Calculated properties

When Zr diffusion along the coincidence interface between Cu (111) and Ru (0001) (matched at 13:12 surface cells, rotated by 16.1°, Ru strained by -2.7% and -2.7%) is calculated with RPBE (remark: the same calculation in r2SCAN missed its lab check; an idealized interface), the energy of the substitutional Zr above the most stable state of Zr there is 0.00 eV and the energy of the pair of substitutional Zr and a vacancy on Cu sites above the most stable state of Zr there is 0.51 eV.
When GB diffusion of Zr in the Σ5 (310)[001] symmetric tilt GB of fcc Rh is calculated with PBEsol (remark: the same calculation in r2SCAN missed its lab check), the energy of the substitutional Zr above the most stable state of Zr there is 0.00 eV and the energy of the Zr interstitial or interstitialcy above the most stable state of Zr there is 0.97 eV.
When Zr diffusion along the coincidence interface of Cu(111) with C-terminated 3C-SiC(-1-1-1) (matched at 13:9 surface cells, rotated by 13.9°, SiC strained by -1.4% and -1.4%) is calculated with r2SCAN (remark: this method missed its lab check; an idealized interface), the energy of the substitutional Zr above the most stable state of Zr there is 0.00 eV and the energy of the pair of substitutional Zr and a vacancy on Cu sites above the most stable state of Zr there is 0.04 eV.